Computed values

Q: What does DFT (r2SCAN) give for the (010) surface of CdGaON (space group Pca21)?
A: The ionization energy is 5.02 eV.